DFT results

charge-compensated Mo-doped polar orthorhombic ZrO2 (Pca2_1) with Mo on 6.25% and vacancies on 3.12% of the cation sites (stress-free, one quasi-random Zr29Mo2O64 cell, single domain, axis 1 the long one and 3 along the polarization as counted from fluorite) was studied in LDA (remark: not checked against measurements), where its piezoelectric constant e33 equals -1.70 C/m², its piezoelectric constant e31 equals -1.57 C/m², its piezoelectric constant e32 equals -1.57 C/m², its piezoelectric constant e15 equals -0.22 C/m² and its piezoelectric constant e24 equals 0.68 C/m².